DFT results

Li3Zn5Ag6 in Amm2, No. 38
functional: r²SCAN
average distance between Zn and its 14 nearest neighbours: 2.885 Å

Y3TiGa12 in P4/mmm, No. 123, Ti_{Y}^× defect (site 1 of 2), 32-atom supercell, referenced to the pure elements
functional: LDA
remark: doubtful: it includes the strain energy of another functional's geometry
formation enthalpy: 1.5 eV

GeAs2, V_{As}^× defect (site 4 of 4) in a sheet, simulation box of 48 atoms
functional: WC
cell spin magnetic moment: 1 Bohr magnetons
highest spin magnetic moment among all atomic sites: 0.126 Bohr magnetons

InAlO3 (11-20) in R3c, No. 161, thickness t = 5.1 Å
functional: HSE06
IP: 7.3 eV

SnSi5C2Ge4 in P1, No. 1, V_{Ge}^× defect (site 2 of 4), 24-atom supercell, referenced to the pure elements
functional: r²SCAN
formation enthalpy: -0.3 eV

La2Ag4InGa3 in P-4m2, No. 115, Sn_{In} defect, 1 of 4 replaced
functional: HSE06
DOS within ~0.4 eV of EF: 0.478 states/eV per atom

CaFAt in P4/nmm, sheet, 2 layers
functional: HSEsol
EA: 2.4 eV

AcScTeO6 (11-20) in P312, No. 149, thickness t = 5.4 Å
functional: HSE06
mean NN distance: 1.909 Å
slab thickness between the outermost nuclei: 4.551 Å
minimum atomic pair distance r_min: 1.816 Å

CaCu2Al2 in I4/mmm, No. 139, V_{Al}^× defect (4-fold site), 30-atom supercell, referenced to the pure elements
functional: PBEsol
formation enthalpy: 1.8 eV

KICl2 in R-3m, No. 166, Te_{I} defect, 1 of 7 replaced
functional: rVV10
remark: doubtful: it includes the strain energy of another functional's geometry
substitution energy E_sub: 1.3 eV

RuPtNiAl3 in P4mm, (110) surface, 8.6 Å film
functional: HISS
remark: doubtful
electron work function: 5.0 eV

Ru2CuAl3 (1 0 0) in P4/nmm, No. 129, thickness t = 10.6 Å
functional: r²SCAN
γ_surf: 1.9 J m⁻²

CaMg5Ag2 (0 1 0) in Immm, No. 71, thickness t = 4.3 Å
functional: MACE-MPA-0 (machine-learned potential)
γ_surf: 0.7 J m⁻²

MgAl2HfO6 in R3, No. 146
functional: r²SCAN
E_f: -3.4 eV/atom

Zr3Zn2O in P4132, (001) surface, 5.4 Å film
functional: optPBE-vdW
remark: doubtful: it includes the strain energy of another functional's geometry
γ_surf: 1.8 J m⁻²

Zr6AuAg in I4/mmm
functional: r2SCAN+D3(BJ)
remark: doubtful: it includes the strain energy of another functional's geometry
E_f: -0.2 eV/atom

ScZr5Ru4 (1 0 1) in P4/mmm, No. 123, thickness t = 12.7 Å
functional: PBEsol
electron work function: 3.9 eV

InAl2As3 (0 1 0) in Cc, No. 9, thickness t = 6.2 Å
functional: PET-OMat-S (machine-learned potential)
γ_surf: 0.6 J m⁻²

RbHgTlCl6 in P312, No. 149
functional: r2SCAN-L
computed widest DOS gap near the Fermi level EF: 2.278 eV
computed energy gap between occupied and unoccupied states: 2.278 eV

Zn2ZrTi3O10 in Cm, No. 8
functional: HSE06
volume: 12 Å^3/atom

MnFe4Ni in Amm2, (010) surface, 8.5 Å film
functional: PBEsol
DOS within ~0.2 eV of EF: 1.394 states/eV per atom
spin polarisation of the electronic states near the Fermi level: -11.54 %
highest spin magnetic moment among all atomic sites: 3.779 Bohr magnetons

PtSnSe in Pca21, No. 29
functional: rMS-RPBEl
remark: doubtful: it includes the strain energy of another functional's geometry
E_f: -0.5 eV/atom

BaAgSi in P213, No. 198
functional: r²SCAN
length of lattice vector a: 6.905 Å
volumetric mass density: 5.514 g/cm^3
mean NN distance: 2.789 Å
minimum atomic pair distance r_min: 2.501 Å

SrPdSi3 (1 0 0) in I4mm, No. 107, thickness t = 4.3 Å
functional: r²SCAN
mean NN distance: 2.585 Å
slab thickness between the outermost nuclei: 2.528 Å
minimum atomic pair distance r_min: 2.405 Å